Simulation summary

[RPBE ΔSCF on r2SCAN+rVV10 geometries] bare Ru(0001), Cl atom (in Cl3Ti; bonded to Ti, and to Ru of the surface; one of 2 alike) of the adsorbed product of the step TiCl4 → TiCl3* + Cl*, coverage 0.99 per nm² (remark: its lab check passed, but had no case like this; the product may have lower forms): Fermi-referenced Cl 2p3/2 XPS binding energy calibrated to a single measured peak = 198.73 eV
[r2SCAN ΔSCF on r2SCAN+rVV10 geometries] amorphous Al2O3 with a surface OH density of 7.2 nm⁻², Cl atom (in Cl2HSi; bonded to Si; one of 2 alike) of reacted SiHCl3 (split into Cl2H2OSi (with OH from the slab, with no bond to the surface) and Cl (on Al)), 0.90 nm⁻² coverage (remark: its lab check passed, but had no case like this; one small patch, and a learned potential made the glass; the surface is metastable, as it has a lower form; other products may be lower): BE(Cl 2p3/2) relative to E_vac of the surface prior to adsorption (single-line experimental calibration) = 205.19 eV
[r2SCAN ΔSCF on r2SCAN+rVV10 geometries] α-cristobalite SiO2(101) with 4.9 Q³ silanols/nm², Cl atom (in Cl5Si2; bonded to Si; one of 5 alike) of the adsorbed product of the step O-H* + Si2Cl6 → O-Si(SiCl3)Cl2* + HCl (SiCl3 = trichlorosilyl), 0.61 nm⁻² coverage (remark: its lab check passed, but had no case like this; the product may have lower forms): BE(Cl 2p3/2) relative to E_vac of the surface prior to adsorption (single-line experimental calibration) = 206.04 eV
[r2SCAN ΔSCF on r2SCAN+rVV10 geometries] amorphous HfO2 with a surface OH density of 6.7 nm⁻², Cl atom (bonded to Mo) of intact adsorbed MoO2Cl2, 0.84 nm⁻² coverage (remark: its lab check passed, but had no case like this; one small patch, and a learned potential made the glass): BE(Cl 2p3/2) relative to E_vac of the surface prior to adsorption (single-line experimental calibration) = 203.60 eV
[r2SCAN ΔSCF on r2SCAN+rVV10 geometries] Si(100)-(2×1), with one F on each dimer atom, Cl atom (in Cl3Hf; bonded to Hf; one of 3 alike) of reacted HfCl4 (split into Cl3FHf (with F from the slab, on F) and Cl (on Si)), coverage 0.85 per nm² (remark: its lab check passed, but had no case like this; other products may be lower): BE(Cl 2p3/2) relative to E_vac of the surface prior to adsorption (single-line experimental calibration) = 204.83 eV
[RPBE ΔSCF on r2SCAN+rVV10 geometries] (110) surface of molybdenum with a 2×1 superstructure of oxygen in threefold hollows at half-monolayer coverage, Cl atom (bonded to Ta, and to 2 Mo of the surface; one of 2 alike) of intact adsorbed TaCl5, 0.89 nm⁻² coverage (remark: its lab check passed, but had no case like this; at best metastable, as a reacted form is lower): Fermi-referenced Cl 2p3/2 XPS binding energy calibrated to a single measured peak = 198.90 eV